First-principles data

Cd1 Cu2 Ge1 S2 Se2 (Fmm2), holes by HSE06 + spin-orbit coupling -> highest power factor over relaxation time (300 K) 13 ×10¹⁰ W/(m K² s), highest power factor over relaxation time (600 K) 44 ×10¹⁰ W/(m K² s), highest power factor over relaxation time (900 K) 75 ×10¹⁰ W/(m K² s)
MoSi2N4 on PbI2 by HSE06 with a spin-orbit shift -> calculated lower sheet's gap 2.450 eV, calculated upper sheet's gap 2.396 eV
Ir1 Ni5 Ti2 (Pbam) by DFT (r2SCAN) -> field gradient Vzz (Ir) -15.6 ×10²¹ V/m², field gradient's asymmetry (Ir) 0.31
iron cobaltite (P4_122) by hybrid DFT (HSE06) -> sizes of the largest moments within atomic spheres (Fe) 4.03 μB, sizes of the largest moments within atomic spheres (Co) 2.47 μB, sizes of the largest moments within atomic spheres (O) 0.15 μB